First-principles data

cubic CoUBa₂S₆ (#225), neutral V_Co center, 40-atom simulation cell / DFT-PBEsol / density of states within about 0.4 eV of the Fermi level 0.659 states/eV per atom / spin polarisation near the Fermi level 13.44 % / net spin moment of the cell 0.980 μB / largest spin moment on one atom 0.548 μB